compound, symmetry, method, remark, result, observed
bcc Ca, -, DFT-r2SCAN, elastically unstable, density 1.54 g/cm³, "density = 1.52 g/cm³ (bcc, 753 K)"
Tl2U3SbO12, "C2/m, no. 12", r2SCAN+U, -, mean Bader charge (Tl) 0.83 e; mean Bader charge (U) 3.02 e; mean Bader charge (Sb) 3.11 e; mean Bader charge (O) -1.15 e, -